| Compound | Symmetry | Case | Functional | Remark | Result |
|---|---|---|---|---|---|
| clean Ru(0001) | - | reaction Hf(NMe2)4 → C8H23HfN4* + H* (by C-H scission; Hf(NMe2)4 = tetrakis(dimethylamido)hafnium) at a full inhibitor layer of hexafluoroacetylacetone (enol) (bound by Hhfac → C5HO2F6* + ½ H2; 2.5 per nm²), slab cell with a surface area of 1.57 nm² | r2SCAN+rVV10 | not checked against measurements; the inhibitors move aside, over an unknown barrier | transition-state energy (relative to the separated reactants) -0.03 eV; activation barrier (from the adsorbed state) 0.84 eV; shift of the transition-state energy by the inhibitor (inhibited less uninhibited surface, each at its best site) 3.54 eV |
| gas-phase reaction PH2Cl → PH + HCl | - | - | transition-state theory on r2SCAN-D4//ωB97M-V | not checked against measurements; the products need a change of spin | log10 of the high-pressure rate constant in s⁻¹ (200 °C) -17.5; log10 of the high-pressure rate constant in s⁻¹ (300 °C) -12.0; log10 of the high-pressure rate constant in s⁻¹ (400 °C) -8.0 |
| ZnTe | F-43m, No. 216 | titanium interstitial, best-case growth conditions for incorporation, μ_Ti = -0.75 eV with the elemental standard state as zero | r2SCAN+rVV10 with HSE06 band edges | a lower state may be missing; not checked against measurements | formation energy with Fermi level at valence band top (charge +2) 0.12 eV; formation energy with Fermi level at valence band top (charge +1) 0.86 eV; formation energy with Fermi level in mid gap 2.02 eV |
| Al(CH3)3Cl(ads) → Al(CH3)2Cl(ads) + CH3(ads) on RuAl(100) with Al termination | - | - | RPBE//rev-vdW-DF2 | this method puts whole depositions too far uphill; an adsorbate has partly split | reaction energy (each species adsorbed separately) -0.45 eV |
| ZnInGaO4 | R3m | interstitial H | r2SCAN with HSE06 band edges + a hydrogenic model with r2SCAN's band mass | a lower state may be missing; the host's gap may be too narrow | transition level above valence band (+1/0) 3.00 eV; transition level below conduction band (+1/0) 0.03 eV |
| reaction SiI3* → SiI2* + I* on Si-terminated ZrSi2(021) (axes c < a < b) | - | - | optB88-vdW//rev-vdW-DF2 | not checked against measurements | reaction energy (each species adsorbed separately) -0.85 eV |
| gaseous In(NHMe)3 | - | name: tris(methylamido)indium | binary-encounter-Bethe (BEB) theory on Hartree-Fock orbitals with an ωB97M-V threshold | not checked against measurements | electron-impact ionization rate coefficient (Maxwellian electrons, kT = 2 eV) 8.7e-16 m³/s; electron-impact ionization rate coefficient (Maxwellian electrons, kT = 3 eV) 5.4e-15 m³/s; electron-impact ionization rate coefficient (Maxwellian electrons, kT = 5 eV) 2.9e-14 m³/s; electron-impact ionization rate coefficient (Maxwellian electrons, kT = 10 eV) 1.4e-13 m³/s |
| cubic Y2O3 | Ia-3 | C on Y's site, on the 24d site with 6 O neighbours at a mean 2.28 Å | HSE06 hybrid DFT | a charge may not be stable; the host's gap may be too narrow; this method missed its lab check | transition level above valence band (-1/-2) 5.20 eV; transition level below conduction band (-1/-2) 0.45 eV |
| Si•(Si₂O) dangling bond near the SiO2/Si0.75Ge0.25(001) interface with the Si0.75Ge0.25 held to the Si in-plane lattice | - | Si0.75Ge0.25 side of interface 2, d = 0.8 Å | HISS | one site in one model; the same calculation in HSE06 failed its lab check on Si and SiC | transition level above valence band of Si0.75Ge0.25 (+1/0) 0.42 eV |
| rhombohedral Ni3Se2 | R32, No. 155 | r2SCAN lattice parameters and atomic positions | r2SCAN + Boltzmann transport with a constant mean free path | this method missed its lab check; the bands' parts of the mean Hall coefficient nearly cancel, so unequal scattering could change even its sign | apparent carrier density from the size of the mean Hall coefficient at 295 K 5.56 ×10²² cm⁻³; Hall mobility at 295 K per nm of mean free path 0.618 cm²/(V s) |
| aqueous conversion of [Pt(C3H2O4)(H2O)2] (square planar, singlet, ligand bound by 2 carboxyl O) to [Pt(C3H3O4)(OH)(H2O)2] (square planar, singlet, ligand bound by 1 carboxyl O, protonated at carboxyl O) | - | balanced by liquid water; ligand, in any protonation state: malonate | LC-ωPBE-D3(BJ)/SMD//B3LYP-D4 with no outer waters | not checked against measurements; a structure keeps a stray imaginary mode | standard Gibbs energy change at 25 °C 35.2 kJ/mol |
| gas-phase dissociative ionization e⁻ + SnMe(OH)3 → Sn(OH)3⁺ + CH3 + 2 e⁻ | - | - | ωB97M-V//ωB97X-D3(BJ) | not checked against measurements | thermochemical threshold energy at 0 K 11.01 eV |